Simulation summary

DD-PBE0 on HSE06 geometries run on cubic C (Fd-3m, no. 227), Na_C, charge 0, spin 3/2, about Td symmetry, nucleus: Na with 12 C at 1.90 to 2.57 Å, part of the defect, 1.9 Å from the atom with the most spin (remark: the isotropic part lacks core polarization) finished: a_iso(²³Na) = -34.5 MHz, axial component (A∥ − A_iso)/2 of the sodium-23 hyperfine tensor = 0.00 MHz